Calculated properties

orthorhombic Ir2OsW [#63] was studied in r2SCAN meta-GGA, where its mean energy of a set of vacancies equals 3.01 eV.

cubic Ga3Fe9Ti4 [#221] was studied in r2SCAN meta-GGA, where its largest atomic moment equals 2.80 μB, its magnetisation equals 0.94 T, its size of the spin polarisation at Fermi level equals 21 % and its lead of parallel spins over the best other order equals 17 meV per magnetic atom.

Within r2SCAN meta-GGA, monoclinic Cd2Na3SbO6 [#12] is found to have a bulk modulus of 93 GPa.

breyite (CaSiO3) [P-1] was studied in HSE06 hybrid DFT, where its calculated band gap equals 6.60 eV.

orthorhombic Be3Se2S(010) surface [#44] was studied in r2SCAN+rVV10, where its ionization energy equals 6.33 eV.

Within r2SCAN meta-GGA, cubic Al8La7SrO24 [#221] is found to have a net moment of 0.00 μB/atom.

tetragonal MnVP(112) surface [#129] was studied in r2SCAN+rVV10, where its work function equals 4.33 eV.

tetragonal Pd5SmSi [#123] was studied in r2SCAN meta-GGA, where its bulk modulus equals 151 GPa.